tetragonal CaSi$_{3}$ (space group No. 139) by rVV10 → density of states within about 0.4 eV of the Fermi level 0.344 states/eV per atom
Mg2Ni3As (space group P63/mmc) by PET-OMat-S (machine-learned potential) → energy of formation -0.38 eV/atom
rhombohedral TiTaCN (space group No. 160) by BEEF-vdW → density of states within about 0.2 eV of the Fermi level 0.346 states/eV per atom, mean Fermi velocity 6.411 10⁵ m/s
rhombohedral BiFeO3 (space group R3c), Na substituting for Fe, 1 in 8 by PBEsol+DMFT → largest lasting moment of a d shell in the paramagnet 4.684 μB, largest instantaneous moment of a d shell 4.713 μB
monoclinic ordered ZnS$_{0.75}$Te$_{0.25}$ (space group No. 8), neutral V$_\text{Te}$ (site 1 of 2), 32-atom supercell, referenced to the pure elements by GGA-PBEsol → defect formation energy 2.54 eV
tetragonal Mn$_{2}$AgAl$_{3}$ (space group No. 123) by r²SCAN → lattice constant a 2.765 Å, lattice constant c 11.25 Å, density 5.766 g/cm³, mean distance to the nearest neighbour 2.647 Å, shortest distance between two atoms 2.618 Å
tetragonal GdPdSb$_{2}$(101) surface (space group No. 129), 8.0 Å thick by r²SCAN → density of states within about 0.2 eV of the Fermi level 0.576 states/eV per atom, spin polarisation near the Fermi level -1.67 %, largest spin moment on one atom 6.825 μB
hexagonal Hf$_{4}$InC$_{2}$Sb(11$\bar{2}$0) surface (space group No. 187), 6.7 Å thick by PET-OMat-S (machine-learned potential) → surface energy 1.82 J/m2